r²SCAN predicts that CaCuSi2 (P21/m) (temperature: 1200, phases: crystal) has an AIMD crystal volume at 1200 K of 18.71 Å³ per atom.